Computed values

Rb<sub>2</sub>U<sub>3</sub>O<sub>9</sub> in Pmmm, no. 47 was studied in r2SCAN meta-GGA, where its calculated band gap E<sub>g</sub> equals 0.36 eV.